Within LAK on r2SCAN geometries, an O atom (neighbours Ga at 1.97 Å (which has 5 O), In at 2.14 Å (4 O), In at 2.24 Å (6 O), In at 2.42 Å (5 O); 4.18 Å from the defect) at an O vacancy holding one H (charge 0; as H on metal; the missing O was bonded to 2 In, 1 Ga and 1 Zn; nearest metals In at 1.6 Å, Ga at 2.3 Å, Zn at 2.3 Å, In at 2.4 Å and Ga at 3.4 Å) in amorphous InGaZnO$_{4}$ quenched at 3 K/ps (remark: not checked against measurements; a learned potential made the glass; it may ionize in a larger cell; this form is never the stable one in HSE06) is found to have a Fermi contact coupling A$_{iso}$ of ¹⁷O of -41.8 MHz, a ¹⁷O hyperfine coupling A$_{xx}$ (smallest-magnitude principal value) of -33.3 MHz, an intermediate-magnitude ¹⁷O A-tensor principal component of -33.5 MHz and a ¹⁷O HFC tensor principal value of greatest magnitude of -58.6 MHz.
Within HSE06 on r2SCAN geometries, an O atom (neighbours Ga at 1.84 Å (which has 4 O), In at 2.16 Å (3 O), In at 2.17 Å (5 O); 3.11 Å from the defect) at interstitial H (charge 0; as a hydroxyl; nearest metals Ga at 2.4 Å, Ga at 2.6 Å, In at 2.7 Å, In at 2.8 Å and Ga at 2.8 Å) in In-Ga-O in the amorphous phase (In:Ga at. ratio 1:1) (remark: not checked against measurements; a learned potential made the glass; this form is never the stable one in HSE06) is found to have a Fermi contact coupling A$_{iso}$ of ¹⁷O of -45.8 MHz, a ¹⁷O hyperfine coupling A$_{xx}$ (smallest-magnitude principal value) of -33.8 MHz, an intermediate-magnitude ¹⁷O A-tensor principal component of -34.3 MHz and a ¹⁷O HFC tensor principal value of greatest magnitude of -69.2 MHz.
An O atom (neighbours Ga at 1.85 Å (which has 3 O), Ga at 1.88 Å (4 O), Zn at 1.98 Å (5 O); 2.97 Å from the defect) at an O vacancy (charge +1; the missing O was bonded to 1 In, 1 Ga and 1 Zn; nearest metals Ga at 2.1 Å, In at 2.1 Å, Zn at 2.5 Å, Zn at 3.2 Å and Ga at 3.4 Å) in amorphous indium gallium zinc oxide with an atomic ratio of In:Ga:Zn = 1:3:6 was studied in HSE06 on r2SCAN geometries (remark: not checked against measurements; a learned potential made the glass; this form is never the stable one in HSE06), where its Fermi contact coupling A$_{iso}$ of ¹⁷O equals -71.8 MHz, its ¹⁷O hyperfine coupling A$_{xx}$ (smallest-magnitude principal value) equals -60.5 MHz, its intermediate-magnitude ¹⁷O A-tensor principal component equals -61.0 MHz and its ¹⁷O HFC tensor principal value of greatest magnitude equals -94.0 MHz.
Within HSE06 on r2SCAN geometries, an O atom (neighbours Zn at 1.98 Å (which has 5 O), In at 2.19 Å (4 O), In at 2.23 Å (6 O), In at 2.29 Å (5 O); 3.08 Å from the defect) at an O vacancy (charge +1; the missing O was bonded to 2 In and 2 Zn; nearest metals Zn at 2.0 Å, In at 2.0 Å, In at 2.1 Å, Zn at 2.2 Å and Zn at 3.1 Å) in amorphous In-Ga-Zn oxide (In:Ga:Zn = 5:1:6) (remark: not checked against measurements; a learned potential made the glass; it may ionize in a larger cell; this form is never the stable one in HSE06) is found to have a Fermi contact coupling A$_{iso}$ of ¹⁷O of -66.7 MHz, a ¹⁷O hyperfine coupling A$_{xx}$ (smallest-magnitude principal value) of -53.2 MHz, an intermediate-magnitude ¹⁷O A-tensor principal component of -53.4 MHz and a ¹⁷O HFC tensor principal value of greatest magnitude of -93.5 MHz.
An O atom (neighbours Zn at 1.89 Å (which has 4 O), Zn at 1.98 Å (4 O), Ga at 2.01 Å (4 O), Zn at 2.12 Å (4 O); 2.99 Å from the defect) at an O vacancy (charge +1; the missing O was bonded to 1 Ga and 3 Zn; nearest metals Ga at 2.0 Å, Zn at 2.1 Å, Zn at 2.3 Å, Zn at 2.4 Å and Zn at 3.5 Å) in Ga-Zn-O in the amorphous phase (Ga:Zn at. ratio 1:2) was studied in HSE06 on r2SCAN geometries (remark: not checked against measurements; a learned potential made the glass; this form is never the stable one in HSE06), where its Fermi contact coupling A$_{iso}$ of ¹⁷O equals -63.9 MHz, its ¹⁷O hyperfine coupling A$_{xx}$ (smallest-magnitude principal value) equals -56.5 MHz, its intermediate-magnitude ¹⁷O A-tensor principal component equals -56.7 MHz and its ¹⁷O HFC tensor principal value of greatest magnitude equals -78.5 MHz.
An O atom (neighbours Ga at 1.89 Å (which has 4 O), Ga at 1.93 Å (4 O), Ga at 2.00 Å (5 O); 2.53 Å from the defect) at an O vacancy (charge +1; the missing O was bonded to 3 Ga; nearest metals Ga at 1.8 Å, Ga at 1.8 Å, Ga at 2.8 Å, Ga at 3.1 Å and Ga at 3.6 Å) in amorphous Ga$_{2}$O$_{3}$ was studied in DFT-r2SCAN (remark: not checked against measurements; a learned potential made the glass; this form is never the stable one in HSE06), where its Fermi contact coupling A$_{iso}$ of ¹⁷O equals -104 MHz, its ¹⁷O hyperfine coupling A$_{xx}$ (smallest-magnitude principal value) equals -87.0 MHz, its intermediate-magnitude ¹⁷O A-tensor principal component equals -88.0 MHz and its ¹⁷O HFC tensor principal value of greatest magnitude equals -138 MHz.
Within DFT-r2SCAN, an O atom (neighbours Ga at 1.95 Å (which has 5 O), Zn at 1.99 Å (3 O), Zn at 2.10 Å (6 O), Zn at 2.25 Å (5 O); 3.06 Å from the defect) at an O vacancy holding one H (charge 0; as H on metal; the missing O was bonded to 2 In and 2 Zn; nearest metals Zn at 1.9 Å, In at 2.1 Å, In at 2.3 Å, Zn at 2.4 Å and Ga at 2.7 Å) in amorphous indium gallium zinc oxide with an atomic ratio of In:Ga:Zn = 2:1:2 (remark: not checked against measurements; a learned potential made the glass; it may ionize in a larger cell; this form is never the stable one in HSE06) is found to have a Fermi contact coupling A$_{iso}$ of ¹⁷O of -76.0 MHz, a ¹⁷O hyperfine coupling A$_{xx}$ (smallest-magnitude principal value) of -60.0 MHz, an intermediate-magnitude ¹⁷O A-tensor principal component of -60.0 MHz and a ¹⁷O HFC tensor principal value of greatest magnitude of -108 MHz.
An O atom (neighbours Ga at 1.87 Å (which has 4 O), Ga at 1.89 Å (3 O), Zn at 1.94 Å (4 O); 3.09 Å from the defect) at an O vacancy (charge +1; the missing O was bonded to 2 Ga and 1 Zn; nearest metals Ga at 1.8 Å, Zn at 2.5 Å, Ga at 2.7 Å, Zn at 3.6 Å and Ga at 3.7 Å) in Ga-Zn-O in the amorphous phase (Ga:Zn at. ratio 1:1) was studied in LAK on r2SCAN geometries (remark: not checked against measurements; a learned potential made the glass; this form is never the stable one in HSE06), where its Fermi contact coupling A$_{iso}$ of ¹⁷O equals -74.0 MHz, its ¹⁷O hyperfine coupling A$_{xx}$ (smallest-magnitude principal value) equals -64.7 MHz, its intermediate-magnitude ¹⁷O A-tensor principal component equals -65.1 MHz and its ¹⁷O HFC tensor principal value of greatest magnitude equals -92.1 MHz.
An O atom (neighbours Zn at 1.91 Å (which has 3 O), Zn at 1.97 Å (4 O), Zn at 1.99 Å (4 O), In at 2.42 Å (6 O); 2.49 Å from the defect) at an O vacancy holding two H (charge +1; as two H on metals; the missing O was bonded to 2 In and 2 Zn; nearest metals Zn at 1.8 Å, Zn at 2.4 Å, In at 2.5 Å, In at 2.6 Å and Zn at 2.7 Å) in amorphous In-Zn oxide (In:Zn = 1:3) was studied in HSE06 on r2SCAN geometries (remark: a learned potential made the glass; the structure isn't a minimum in HSE06; this form is never the stable one in HSE06), where its Fermi contact coupling A$_{iso}$ of ¹⁷O equals -22.9 MHz, its ¹⁷O hyperfine coupling A$_{xx}$ (smallest-magnitude principal value) equals 4.7 MHz, its intermediate-magnitude ¹⁷O A-tensor principal component equals 4.9 MHz and its ¹⁷O HFC tensor principal value of greatest magnitude equals -78.4 MHz.
Within DFT-r2SCAN, an O atom (neighbours Ga at 1.89 Å (which has 4 O), Ga at 1.89 Å (4 O), Ga at 1.94 Å (3 O); 3.2 Å from the defect) at an O vacancy holding one H (charge 0; as H on metal; the missing O was bonded to 1 In and 2 Ga; nearest metals Ga at 1.8 Å, Ga at 2.0 Å, In at 2.1 Å, Ga at 3.6 Å and Ga at 3.6 Å) in In-Ga-O in the amorphous phase (In:Ga at. ratio 1:5) (remark: not checked against measurements; a learned potential made the glass; it may ionize in a larger cell; this form is never the stable one in HSE06) is found to have a Fermi contact coupling A$_{iso}$ of ¹⁷O of -94.0 MHz, a ¹⁷O hyperfine coupling A$_{xx}$ (smallest-magnitude principal value) of -87.0 MHz, an intermediate-magnitude ¹⁷O A-tensor principal component of -87.0 MHz and a ¹⁷O HFC tensor principal value of greatest magnitude of -108 MHz.
An O atom (neighbours Ga at 1.82 Å (which has 3 O), Ga at 1.91 Å (5 O), Zn at 1.94 Å (4 O); 3.12 Å from the defect) at an O vacancy (charge +1; the missing O was bonded to 1 In, 1 Ga and 1 Zn; nearest metals Ga at 1.9 Å, Zn at 2.3 Å, In at 2.5 Å, Ga at 3.2 Å and Zn at 3.2 Å) in amorphous In-Ga-Zn oxide (In:Ga:Zn = 1:2:1) was studied in HSE06 on r2SCAN geometries (remark: not checked against measurements; a learned potential made the glass; this form is never the stable one in HSE06), where its Fermi contact coupling A$_{iso}$ of ¹⁷O equals -66.1 MHz, its ¹⁷O hyperfine coupling A$_{xx}$ (smallest-magnitude principal value) equals -57.8 MHz, its intermediate-magnitude ¹⁷O A-tensor principal component equals -58.2 MHz and its ¹⁷O HFC tensor principal value of greatest magnitude equals -82.4 MHz.
Within LAK on r2SCAN geometries, an O atom (neighbours Ga at 1.84 Å (which has 5 O), Zn at 1.93 Å (4 O), Zn at 1.96 Å (4 O); 2.49 Å from the defect) at interstitial H (charge 0; as H on metal; nearest metals Zn at 1.8 Å, Ga at 1.9 Å, Ga at 2.8 Å, Ga at 2.8 Å and Zn at 3.1 Å) in amorphous indium gallium zinc oxide with an atomic ratio of In:Ga:Zn = 1:3:2 (remark: a learned potential made the glass; this form is never the stable one in HSE06) is found to have a Fermi contact coupling A$_{iso}$ of ¹⁷O of -16.3 MHz, a ¹⁷O hyperfine coupling A$_{xx}$ (smallest-magnitude principal value) of 4.5 MHz, an intermediate-magnitude ¹⁷O A-tensor principal component of 5.2 MHz and a ¹⁷O HFC tensor principal value of greatest magnitude of -58.8 MHz.
An O atom (neighbours Zn at 1.95 Å (which has 4 O), Zn at 2.03 Å (4 O), Zn at 2.04 Å (3 O), Zn at 2.19 Å (5 O); 2.46 Å from the defect) with the most spin in its sphere at interstitial H (charge 0; as H on metal; nearest metals Zn at 1.7 Å, Zn at 1.8 Å, Zn at 2.1 Å, Ga at 3.3 Å and Ga at 3.5 Å) in Ga-Zn-O in the amorphous phase (Ga:Zn at. ratio 2:1) was studied in LAK on r2SCAN geometries (remark: a learned potential made the glass; this form is never the stable one in HSE06), where its Fermi contact coupling A$_{iso}$ of ¹⁷O equals -39.0 MHz, its ¹⁷O hyperfine coupling A$_{xx}$ (smallest-magnitude principal value) equals 3.0 MHz, its intermediate-magnitude ¹⁷O A-tensor principal component equals 3.0 MHz and its ¹⁷O HFC tensor principal value of greatest magnitude equals -123 MHz.
An O atom (neighbours Zn at 1.97 Å (which has 4 O), Zn at 2.06 Å (4 O), In at 2.16 Å (6 O), In at 2.26 Å (6 O); 3.02 Å from the defect) at an O vacancy (charge +1; the missing O was bonded to 2 In and 2 Zn; nearest metals Zn at 1.7 Å, In at 2.3 Å, In at 2.8 Å, Zn at 3.1 Å and Ga at 3.1 Å) in amorphous indium gallium zinc oxide with an atomic ratio of In:Ga:Zn = 1:1:2 was studied in DFT-r2SCAN (remark: not checked against measurements; a learned potential made the glass; it may ionize in a larger cell; this form is never the stable one in HSE06), where its Fermi contact coupling A$_{iso}$ of ¹⁷O equals -69.0 MHz, its ¹⁷O hyperfine coupling A$_{xx}$ (smallest-magnitude principal value) equals -60.6 MHz, its intermediate-magnitude ¹⁷O A-tensor principal component equals -60.9 MHz and its ¹⁷O HFC tensor principal value of greatest magnitude equals -85.4 MHz.
Within LAK on r2SCAN geometries, an O atom (neighbours Ga at 1.90 Å (which has 4 O), Ga at 1.92 Å (4 O), In at 2.17 Å (3 O); 3.79 Å from the defect) at an O vacancy holding one H (charge 0; as H on metal; the missing O was bonded to 2 In and 1 Zn; nearest metals In at 1.8 Å, Zn at 2.0 Å, In at 2.2 Å, In at 3.5 Å and Ga at 3.5 Å) in amorphous In-Ga-Zn oxide (In:Ga:Zn = 4:2:3) (remark: not checked against measurements; a learned potential made the glass; it may ionize in a larger cell; this form is never the stable one in HSE06) is found to have a Fermi contact coupling A$_{iso}$ of ¹⁷O of -33.8 MHz, a ¹⁷O hyperfine coupling A$_{xx}$ (smallest-magnitude principal value) of -26.0 MHz, an intermediate-magnitude ¹⁷O A-tensor principal component of -26.2 MHz and a ¹⁷O HFC tensor principal value of greatest magnitude of -49.3 MHz.
Within DFT-r2SCAN, an O atom (neighbours Zn at 2.10 Å (which has 4 O), In at 2.11 Å (6 O), In at 2.11 Å (5 O); 2.42 Å from the defect) at interstitial H (charge 0; as H on metal; nearest metals Zn at 1.7 Å, Zn at 2.0 Å, In at 2.9 Å, In at 3.0 Å and In at 3.2 Å) in amorphous indium gallium zinc oxide with an atomic ratio of In:Ga:Zn = 3:1:1 (remark: a learned potential made the glass; the structure isn't a minimum in HSE06; this form is never the stable one in HSE06) is found to have a Fermi contact coupling A$_{iso}$ of ¹⁷O of -36.3 MHz, a ¹⁷O hyperfine coupling A$_{xx}$ (smallest-magnitude principal value) of -11.4 MHz, an intermediate-magnitude ¹⁷O A-tensor principal component of -11.6 MHz and a ¹⁷O HFC tensor principal value of greatest magnitude of -85.7 MHz.